{"formula": "pentatitanium trisilicide", "sg": "P6_3/mcm", "case": "B trapped at a vacancy of Ti, most stable of the inequivalent Ti sites, B surrounded by 1 Si + 8 Ti, one Si moved off its site to an Ti site", "xc": "DFT-r2SCAN", "vibrational energy ħω of B in the fixed host (lowest of three modes) [meV]": 43, "vibrational energy ħω of B in the fixed host (middle of three modes) [meV]": 48, "vibrational energy ħω of B in the fixed host (highest of three modes) [meV]": 55}
{"formula": "gold", "sg": "Fm-3m", "case": "boron at an interstitial site, lowest-energy site, B coordinated by 6 Au", "xc": "DFT-r2SCAN", "vibrational energy ħω of B in the fixed host (lowest of three modes) [meV]": 57, "vibrational energy ħω of B in the fixed host (middle of three modes) [meV]": 57, "vibrational energy ħω of B in the fixed host (highest of three modes) [meV]": 57}
{"formula": "molybdenum disilicide", "sg": "I4/mmm", "case": "B trapped at a vacancy of Si, B with 5 Si and 5 Mo neighbors", "xc": "DFT-r2SCAN", "vibrational energy ħω of B in the fixed host (lowest of three modes) [meV]": 37, "vibrational energy ħω of B in the fixed host (middle of three modes) [meV]": 37, "vibrational energy ħω of B in the fixed host (highest of three modes) [meV]": 37}